First-principles data

Task: estimate the r²SCAN result for Ba10O [P-4].
Answer: total magnetic moment per atom 0.2 Bohr magnetons per atom

Q: What does r²SCAN give for bismuth ferrite [C2/c, no. 15]?
A: The total magnetic moment per atom is 0.0 Bohr magnetons per atom.
In the lab, BiFeO3 (perovskite) shows a saturation moment per atom of 0.01 μB (in a saturating field, 5 K, weak ferromagnetism of canted antiferromagnet, epitaxial film, SQUID magnetometry).